Computed values

(101) surface of α-cristobalite SiO2 with 4.9 Q³ silanols/nm², gain peak (mostly the antisymmetric deformation of CH3 bonded to Si; the higher in wavenumber of 2 such) in the infrared difference spectrum (after less before, reacting groups only, field normal to the surface, 20 cm-1 line width) of the step O-H* + SiMe3(NMe2) → O-SiMe3* + HNMe2, 1.6 nm² cell | r²SCAN+rVV10 (remark: such values missed their lab check in r2SCAN+rVV10; the product may have lower forms) | harmonic normal-mode frequency 1469 1/cm
wurtzite AlN (P63mc), Ge on Al's site next to a vacancy of N, net spin 1 μB at charge +1 and 0 μB at charge 0 | r²SCAN (remark: such values missed their lab check) | photoluminescence linewidth at 0 K for recombination of a conduction-band electron with the defect in charge state +1 0.51 eV | full width at half maximum of the emission band at 0 K for hole capture at charge 0 0.51 eV
amorphous oxide with a metal composition of In:Ga:Zn = 5:1:3, O atom (bonded to 1 In, 1 Ga and 1 Zn; to 2 In, 1 Ga and 1 Zn without the defect; 3.50 Å from the defect) at interstitial H (charge -1; as a hydroxyl; nearest metals Zn at 2.5 Å, Zn at 2.8 Å, In at 2.8 Å, In at 2.8 Å and Zn at 2.8 Å) | HSE06 on r²SCAN geometries (remark: such values missed their lab check; a learned potential made the glass; it may ionize in a larger cell; metals trap two of the electrons, and in HSE06 such forms are almost never as stable as charge +1; includes a lasting rearrangement of the glass) | oxygen-17 quadrupolar coupling C_Q 3.14 MHz
AuAl2 (Fm-3m, No. 225), Br interstitial defect, most stable site, Br next to 4 Al and 1 Au, host Au displaced off the lattice sites, Br taken from Br2 gas | r²SCAN (remark: not checked against measurements; the lowest interstitial has a host atom off its site, which may take a high barrier to reach; in the undisturbed crystal it would dissolve less, bind to vacancies much more strongly and perhaps move faster) | E_sol (no ZPE) 2.96 eV | dissolution energy including zero-point vibrational energy 2.97 eV
bulk crystalline CoO (Fm-3m), etch reaction CoO(s) + 2 CF3COOH(g) → Co(CF3COO)2(g) + H2O(g) | r²SCAN+rVV10 | overall reaction energy per atom removed 1.14 eV
TiCpCl3 adsorbed on Al-terminated Al3Ti(110) precovered with 8.6 Cl per nm², 1.4 nm² cell | optB88-vdW//rev-vdW-DF2 (remark: the same calculation in rev-vdW-DF2 missed its lab check on clean surfaces; the surface itself rearranges; an adsorbed state may be short-lived; may include a further rebuilding of the surface; the layer is metastable) | adsorption energy ΔE_ads (exothermic negative) -0.76 eV
bare Ir(111), band of the Mo-Cl stretch of Cl bonded to Mo (one mode per cell) at the reacting site before the step MoO2Cl* → MoO2* + Cl* (earlier: MoO2Cl2 dissociates at its bond to Cl), 1.0 nm² cell | r²SCAN+rVV10 (remark: such values missed their lab check in r2SCAN+rVV10) | harmonic normal-mode frequency 422 1/cm
bare TiO2(110) in the rutile structure, ordered monolayer of the thiol C11H24OS (R-SH → RS* + H*, R = 11-hydroxyundecyl, H* on a surface anion), 5.23 molecules per nm², 2 per cell | rev-vdW-DF2 (remark: this kind of calculation missed its lab check; sensitive to the slab's thickness; such tilts were far too large; not every molecule is bonded to the surface; protons moved, so the layer isn't quite the equation's product) | average tilt of the tails away from the perpendicular to the surface 28 deg